tetragonal LaVO4 in I41/amd by DFT-r2SCAN → average QTAIM atomic volume of La 17.9 Å³, average QTAIM atomic volume of V 7.6 Å³, average QTAIM atomic volume of O 16.4 Å³